DFT results

Crystal; Case; Method; Remark; Result
wurtzite GaN with Gd on 16.7% of the cation sites; (0001) film at -1% biaxial strain, one quasi-random Ga40Gd8N48 cell; DFT-LDA; not checked against measurements; "unit-cell edge length a 3.230 angstrom; cell length c 5.265 angstrom"
low quartz (SiO2); germanium dopant on a silicon site complexed with a germanium dopant on a silicon site, charge -1, spin 1/2, about C1 symmetry, nucleus: O with 1 Si at 1.59 Å and 1 Ge at 1.79 Å, 1.79 Å from the atom with the most spin; PBEsol on HSE06 geometries; this charge is never the stable one; "¹⁷O hyperfine coupling (Axx + Ayy + Azz)/3 -36.1 MHz; b(¹⁷O) in A∥ = a + 2b -4.32 MHz; ¹⁷O quadrupolar coupling constant CQ -5.53 MHz; atomic spin population (Voronoi partitioning) 0.028 electrons"
free-standing Hf0.5Zr0.5O2 slab (parent phase: polar orthorhombic Pca21, orientation: (100), cation layers: 7); polar axis c, Hf and Zr in alternate planes, bare; r2SCAN+rVV10; not checked against measurements; "ECN of cation layer 1 from the P+ surface 4.8; ECN of cation layer 2 from the P+ surface 6.2; ECN of cation layer 3 from the P+ surface 6.5; ECN of cation layer 4 from the P+ surface 6.6; ECN of cation layer 5 from the P+ surface 6.6; ECN of cation layer 6 from the P+ surface 6.2"
a-Si2N2O; reaction Si-O + NH3 → Si-NH2 + H-O of one molecule with one Si-O bond, mean over 3 typical bonds; rev-vdW-DF2 on r2SCAN+rVV10 geometries; "barely checked against measurements; a learned potential made the glass; probably about 0.2 eV too low, to judge by coupled cluster on molecules; at some sites the attacked bond doesn't fully break; at some sites a higher saddle may lie on the way"; ΔE‡ (relative to the separated gas molecule and glass) 2.85 eV
amorphous InGaZnO4 cooled from the melt at 270 K/ps; "In atom (bonded to 4 O; to 5 O without the defect; 2.55 Å from the defect) at an O vacancy (charge 0; the missing O was bonded to 1 In and 2 Zn; nearest metals Zn at 1.7 Å, Zn at 1.7 Å, In at 2.5 Å, Ga at 3.6 Å and Zn at 3.6 Å)"; r²SCAN; "not checked against measurements; a learned potential made the glass; with the core hole its sign may differ"; "initial-state In 1s core-level shift (CLS) from the mean In binding energy in the defect-free film 0.22 eV; In 1s binding energy shift in the initial-state approximation, relative to the same atom without the defect 0.36 eV"
CH3CH2C(O)CCCHCHCH(a) → CH3CH2C(O)CCCHCHC(a) + H(a) on the Mo(321) facet; -; rev-vdW-DF2; -; "length of the breaking C-H bond in the transition state 1.46 angstrom; rigid-slab imaginary frequency at the first-order saddle point, given as a positive number 790 cm⁻¹; net atomic Bader charges summed over the adsorbate in the transition state -2.86 e; ΔE_ZPE‡ for the forward reaction -0.10 eV"
dissociative electron capture by gaseous InH2(NH3) to form atomic hydrogen and InH(NH3)⁻ (a loose cluster of fragments); -; CCSD(T)//ωB97X-D3(BJ); not checked against measurements; thermodynamic threshold energy at 0 K 1.51 eV
In-doped layered hexagonal GaN (33.3% of cation sites, layers held flat); clamped to the wurtzite phase's (0001) plane at -3% biaxial strain, one quasi-random Ga32In16N48 cell; r2SCAN+rVV10; -; "Ga effective coordination number 3.2; average length of bonds to Ga 1.861 angstrom; In effective coordination number 3.7; average length of bonds to In 2.097 angstrom; N effective coordination number 3.0; average length of bonds to N 1.908 angstrom"